Simulation summary

r²SCAN+rVV10 predicts that MoOCl4 adsorbed on a full inhibitor layer of ethanol (bound by EtOH → C2H5O* + ½ H2; 6.7 per nm²), less one molecule per cell, on clean (100) surface of TiN (1.78 nm² cell) has a shortest distance from the molecule's Cl to the surface's Ti of 2.39 angstrom, a shortest distance from the molecule's O to the surface's Ti of 1.74 angstrom, an elevation of the precursor's Mo above the highest non-hydrogen atom of the undisturbed layer of -1.2 angstrom and a net Bader charge on the adsorbed molecule of -1.43 e.

optB88-vdW on rev-vdW-DF2 geometries predicts that an ordered monolayer of the amine C4H11N (R-NH2 → RNH2*, R = butyl) on pristine (0001) face of the α polymorph of Al$_2$O$_3$ (5.11 molecules per nm², 1 per cell) (remark: not checked against measurements) has an average reaction energy per adsorbate (uncoated surface and gas as reference, negative = favourable) of -1.94 eV.

transition-state theory on HSE06-D3(BJ)//r²SCAN+rVV10 gives the reaction H* + H* → H2(g) (recombinative desorption) at neighbouring atoms of two dimers in one row (Ge-H and Ge-H) on H-passivated Ge(001) (2×1) in which the first atom's dimer partner is one Ga atom (no H on Ga, 2.56 nm² cell) (remark: r2SCAN+rVV10 missed its lab check on barriers) a log10 of k in 1/s for the activated step at a temperature of 300 °C of -1.3, a log10 of k in 1/s for the activated step at a temperature of 400 °C of 0.9 and a log10 of k in 1/s for the activated step at a temperature of 500 °C of 2.5.

optB88-vdW//rev-vdW-DF2 predicts that the dissociation step *CHOH → *CH + *OH on the (110) facet of CoSi$_2$ terminated by both Co and Si (remark: not checked against measurements) has a ΔE$_r$ (each adsorbed species calculated separately) of -1.31 eV.

HSE06 predicts that a N–F defect pair (N$_{O}$–F$_{i}$) in alpha-quartz silicon(IV) oxide in P3$_2$21 (in its lowest form at each charge) (remark: the supercell may bias an open shell's anisotropy; not checked against measurements) has a ∂E^f/∂ε$_{biax}$, (001) plane, tensile ε > 0, q = -1, E$_F$ = VBM of -125 meV/%, a lowest slope of formation energy vs. tensile strain among defect orientations, uniaxial stress along [100], charge -1, Fermi level at the valence band maximum of -84 meV/% and a maximum strain derivative of the defect formation energy over orientations, uniaxial tension along [100], charge state -1, Fermi level at the VBM of -48 meV/%.

r²SCAN+rVV10 gives a T-phase (P42/nmc) Hf$_{0.5}$Zr$_{0.5}$O$_2$ (110) film with 6 layers of metal ions and vacuum on both sides (indexed on a 3.6 × 3.6 × 5.2 Å cell, Hf and Zr in alternate planes, at -1.5% biaxial strain, bare) (remark: this method missed its lab check; it may have no barrier to the lower form; only metastable) a Δd_1,2/d$_{bulk}$ (cation layers counted from the surface, average of both surfaces) of 2.7 %, a Δd_2,3/d$_{bulk}$ (cation layers counted from the surface, average of both surfaces) of 1.0 % and a Δd_3,4/d$_{bulk}$ (cation layers counted from the surface, average of both surfaces) of 0.6 %.

HISS gives interstitial H near the a-SiO$_2$/a-InGaZnO$_4$ interface (0.6 Å into the amorphous InGaZnO4 from interface 2, bonded to 1 O at charge +1, bonded to 1 O at charge -1, Fermi level at the VBM of amorphous InGaZnO4, against H2 molecules) (remark: one site in one model; the H stays a proton, with its electrons on the stack's own atoms; its depth differs with its charge; not checked against measurements) an E$_{form}$(q = -1) of 3.87 eV.

PBEsol on HSE06 geometries gives an O vacancy with added N (charge +2; spin moment 1 μB; 2.6 Å into the amorphous InGaZnO4 from the interface; nearest its centre are N at 0.0 Å, O at 1.3 Å and Ga at 1.9 Å) in a stack of amorphous Al$_2$O$_3$ on an amorphous InGaZnO$_4$ substrate (remark: atoms' shifts narrowly missed their lab check; one small model of the interface; includes a wider rearrangement of the stack; atoms move off their sites) a defect-induced O 1s core-level binding-energy shift without final-state effects, for an individual atom 1.3 Å from the defect centre of 2.51 eV, a defect-induced Ga 2p core-level binding-energy shift without final-state effects, for an individual atom 1.9 Å from the defect centre of 0.35 eV, a defect-induced In 3d core-level binding-energy shift without final-state effects, for an individual atom 2.2 Å from the defect centre of -0.04 eV, a defect-induced In 3d core-level binding-energy shift without final-state effects, for an individual atom 2.7 Å from the defect centre of 0.59 eV, a defect-induced O 1s core-level binding-energy shift without final-state effects, for an individual atom 2.8 Å from the defect centre of -0.11 eV and an initial-state contribution to the defect-induced O 1s binding-energy shift ΔE$_B$ of an individual atom 2.9 Å from the defect center (algebraically lower of 2 distinct shifts at that distance) of 0.12 eV.

transition-state theory on r²SCAN+rVV10 predicts that (cyclopentadienyl)tris(dimethylamido)hafnium adsorbed on a full inhibitor layer of trimethoxy(phenyl)silane (bound by SiPh(OMe)3 → SiC9H13O3* + ½ H2; 1.3 per nm²), less one molecule per cell, on bare W(110) (1.48 nm² cell, gas at 10 Pa) (remark: not checked against measurements; with estimated vibrations) has a log₁₀ of the equilibrium fractional surface coverage of the undissociated molecule at 250 °C, reactions excluded of -1.8.

r²SCAN ΔSCF gives an In atom (neighbours O at 2.14, 2.16, 2.16, 2.18 and 2.24 Å; nearest metal Ga at 3.12 Å; 2.05 Å from the defect) at an O vacancy (charge +2; the missing O was bonded to 2 In and 1 Ga; nearest metals In at 2.0 Å, In at 2.4 Å, Ga at 2.6 Å, Ga at 3.0 Å and Ga at 3.4 Å) in non-crystalline In–Ga–Zn oxide with [In]:[Ga]:[Zn] = 3:2:1 (remark: not checked against measurements; a learned potential made the glass; without the cell's charged background, about 0.2 eV higher per unit of positive charge) an indium 3d core-level binding energy minus its mean value in the film without defects of 0.41 eV.

r2SCAN gives a Si–vacancy defect pair (Si$_{In}$–Va$_{In}$) in bixbyite diindium trioxide in Ia$\bar{3}$ (charge -2, on the In site with 6 O at 2.18 Å and the In site with 6 O at 2.13 to 2.23 Å, atom: O with 1 Si at 1.63 Å and 2 In at 2.13 to 2.41 Å, 1.6 Å from the defect) a ground-state q$_{Bader}$(O) of -1.50 e and a shift in the QTAIM atomic charge of O from its value in the defect-free crystal of -0.21 e.

B2GP-PLYP-D3(BJ)//ωB97X-D3(BJ) predicts that the gas-phase dissociative electron attachment e⁻ + SiCl3(NEtMe) → SiCl2(NEtMe) + Cl⁻ (remark: not checked against measurements) has a reaction threshold energy from thermochemistry at 0 K of 1.16 eV.

HSE06 on r²SCAN+rVV10 geometries predicts that the 180° domain wall on (010) in polar orthorhombic (Pca21) HfO2 (with the tetragonal pattern kept and the polar layers in register, at +2% biaxial strain across the polar axis) (remark: not checked against measurements) has a computed VBM–CBM gap (of a single domain, on the supercell's k-mesh) of 6.11 eV, a computed VBM–CBM gap (with the walls, on the supercell's k-mesh) of 6.07 eV, a VBM shift relative to a single domain of 0.04 eV and a conduction band minimum relative to that of a single domain of 0.01 eV.

HSE06 predicts that Te on O's site in monoclinic ZrO2 in P21/c (on the O site with 4 Zr neighbours at a mean 2.21 Å, net spin 0 μB at charge +4 and 1 μB at charge +3) (remark: it has rearranged away from the named sites; one charge is never the lowest (negative U); an unsure charge correction; the host also self-traps holes; such energies were too low in their lab check) has a vertical transition energy for radiative hole capture, initial charge state +3 of 1.55 eV and a Franck-Condon photoionization energy for hole release from charge +4 of 4.38 eV.

transition-state theory on optB88-vdW//r²SCAN+rVV10 (no better than guessing on published processes) gives the initial uptake of RuO4 after the inhibitor benzotriazole (100 Pa; a full layer wherever it stays) on clean Ru(0001) compared with amorphous SiO$_2$ with an OH density of 4.1 nm⁻² (precursor at 10 Pa) (remark: r2SCAN+rVV10 missed its lab check on sticking probabilities; first steps on ideal surfaces, not a film's selectivity; one patch of a glass that a learned potential made; the limits are for a further step that takes 1 s or no time; the slab has a lower form; this approach missed its lab check on selectivity; uptake on Ru(0001) may be too high; uptake on SiO2 may be too low) a lower bound on log10 of the ratio of uptake rates, Ru(0001) to SiO$_2$, at 150 °C of 10.1, a lower bound on log10 of the ratio of uptake rates, Ru(0001) to SiO$_2$, at 250 °C of 4.7, a lower bound on log10 of the ratio of uptake rates, Ru(0001) to SiO$_2$, at 350 °C of 4.5, an upper bound on log10 of the uptake-rate ratio, Ru(0001) to SiO$_2$, at 150 °C of 22.2, an upper bound on log10 of the uptake-rate ratio, Ru(0001) to SiO$_2$, at 250 °C of 9.9 and an upper bound on log10 of the uptake-rate ratio, Ru(0001) to SiO$_2$, at 350 °C of 10.9.

harmonic transition-state theory on r²SCAN+rVV10//rev-vdW-DF2 predicts that aluminum–ligand bond scission Al(N(CH3)2)Cl2* → AlCl2* + N(CH3)2* on Al/Sc-terminated Al3Sc(111) (remark: the same calculation in rev-vdW-DF2 missed its lab check on barriers) has a decadic logarithm of the forward rate coefficient in s⁻¹ at 200 °C of 4.9, a decadic logarithm of the forward rate coefficient in s⁻¹ at 300 °C of 6.4, a decadic logarithm of the forward rate coefficient in s⁻¹ at 400 °C of 7.5, a log10 of the reverse rate constant in s⁻¹ at 300 °C, per site at unit coverages of 8.6 and a reactive sticking coefficient at 300 °C (log10) of 0.0.